Computed values

[DFT (r2SCAN)] Tc4FeAl5 (space group Pmmm, #47): bulk modulus K = 176 GPa